* amorphous In-Ga-Zn oxide (In:Ga:Zn = 1:3:2), defect-free: r²SCAN with semicore states (remark: such values missed their lab check; a learned potential made the glass) mean absolute ¹⁷O quadrupolar coupling constant C_Q averaged over 8 quenched samples 4.20 MHz, average magnitude of the ¹⁷O quadrupole coupling constant C_Q, lowest of 8 melt-quenched structures 3.91 MHz, mean absolute C_Q(¹⁷O), max. of 8 quenched samples 4.43 MHz, 1σ sample-to-sample spread in the mean absolute ¹⁷O quadrupolar coupling constant C_Q across 8 quenched samples 0.16 MHz, mean magnitude of the ⁶⁷Zn nuclear quadrupole coupling constant C_Q, averaged over 8 quenched samples 22.5 MHz, mean size of the quadrupole coupling C_Q of ⁶⁷Zn, lowest of 8 quenched samples 20.5 MHz
* amorphous In-Zn mixed oxide with a molar In-to-Zn ratio of 2:1, 96 O atoms, undefected host, quenched structure no. 6: DFT (r2SCAN) (remark: such values missed their lab check; a learned potential made the glass) avg. ¹⁷O QCC magnitude (C_Q, all sites) 2.95 MHz, mean absolute ¹⁷O C_Q of the 20 OM3 sites (M = metal) 4.49 MHz, mean absolute ¹⁷O C_Q of the 75 OM4 sites (M = metal) 2.55 MHz
* amorphous In-Ga-Zn-O (In:Ga:Zn = 1:3:6), 84 O atoms, undefected host, quenched structure no. 6: DFT (r2SCAN) (remark: such values missed their lab check; a learned potential made the glass) avg. ¹⁷O QCC magnitude (C_Q, all sites) 3.57 MHz, mean absolute ¹⁷O C_Q of the 38 OM3 sites (M = metal) 4.64 MHz, mean absolute ¹⁷O C_Q of the 46 OM4 sites (M = metal) 2.69 MHz
* amorphous In-Ga-Zn-O (In:Ga:Zn = 1:1:4), defect-free: LAK on r²SCAN geometries (remark: such values missed their lab check; a learned potential made the glass) mean absolute ¹⁷O quadrupolar coupling constant C_Q averaged over 6 quenched samples 2.90 MHz, average magnitude of the ¹⁷O quadrupole coupling constant C_Q, lowest of 6 melt-quenched structures 2.82 MHz, mean absolute C_Q(¹⁷O), max. of 6 quenched samples 3.00 MHz, 1σ sample-to-sample spread in the mean absolute ¹⁷O quadrupolar coupling constant C_Q across 6 quenched samples 0.06 MHz, mean magnitude of the ⁶⁷Zn nuclear quadrupole coupling constant C_Q, averaged over 6 quenched samples 20.4 MHz, mean size of the quadrupole coupling C_Q of ⁶⁷Zn, lowest of 6 quenched samples 18.6 MHz